Hg₉O₂F₁₄ [#147] by HSE06 => calculated direct band gap 2.19 eV
Rb₄Sc₃Sb₃Se₈ [#164] by HSE06 => calculated direct band gap 0.94 eV
TlAlS₂ [#15] by HSE06 => calculated direct band gap 2.62 eV, calculated E_g (with SOC) 2.31 eV
LiGaSiO₄ [#74] by HSE06 => calculated direct band gap 6.35 eV
Cs₄SnSe₄ [#218] by HSE06 => calculated direct band gap 3.01 eV
BaMn₂Bi₂ [#164] by HSE06 => calculated direct band gap 1.05 eV
RbAc₂GaSe₅ [#140] by HSE06 => calculated direct band gap 1.69 eV, calculated E_g (with SOC) 1.69 eV, ρ 6.17 g cm⁻³, E_hull (compound itself excluded from the hull) 49 meV per atom
Mn₂TiO₅ [#15] by HSE06 => calculated direct band gap 2.48 eV, ρ 4.68 g cm⁻³, E_hull (compound itself excluded from the hull) 80 meV per atom
Cs₆SbTe₅O₁₁F₇ [#1] by HSE06 => calculated direct band gap 4.95 eV, calculated E_g (with SOC) 4.91 eV
Rb₄PbSnGe₂ [#82] by HSE06 => calculated direct band gap 1.41 eV, calculated E_g (with SOC) 1.20 eV
Ba₃MoO₆ [#1] by HSE06 => calculated direct band gap 3.60 eV
MgZn₃Pt₂O₈ [#35] by r²SCAN => calculated direct band gap 1.19 eV, calculated E_g (with SOC) 1.21 eV